DFT results

[PBEsol on HSE06 geometries] wurtzite aluminium nitride, Si_Al–B_Al pair, charge 0, spin 1/2, about C1 symmetry, nucleus: B with 3 N at 1.59 Å and 1 Al at 2.46 Å, part of the defect and with the most spin: isotropic component of the boron-11 hyperfine interaction = 83.2 MHz, axial part b of the boron-11 hyperfine tensor (where A∥ = a + 2b) = 29.3 MHz, ¹¹B quadrupolar coupling constant CQ = 0.30 MHz, N↑ − N↓ in the atom's Voronoi cell = 0.421 electrons
[PBEsol on HSE06 geometries] boron nitride (F-43m), Si_B–C_N pair, charge +1, spin 1/2, about C3v symmetry, nucleus: B with 3 N at 1.56 to 1.58 Å and 1 C at 1.57 Å, 1.57 Å from the atom with the most spin, mean of 3 alike (remark: probably depends on the cell's size): isotropic component of the boron-11 hyperfine interaction = -5.14 MHz, axial part b of the boron-11 hyperfine tensor (where A∥ = a + 2b) = 1.24 MHz, ¹¹B quadrupolar coupling constant CQ = -1.11 MHz, N↑ − N↓ in the atom's Voronoi cell = 0.009 electrons
[DD-PBE0 on HSE06 geometries] 4H-carborundum, C_Si–B_Si pair, 4H polytype, charge 0, spin 1/2, on the quasi-cubic site of Si and the quasi-cubic site of Si, about C1 symmetry, nucleus: B with 3 C at 1.64 Å, part of the defect, 2.64 Å from the atom with the most spin: isotropic component of the boron-11 hyperfine interaction = 3.21 MHz, axial part b of the boron-11 hyperfine tensor (where A∥ = a + 2b) = 1.42 MHz, ¹¹B quadrupolar coupling constant CQ = 3.99 MHz, N↑ − N↓ in the atom's Voronoi cell = 0.023 electrons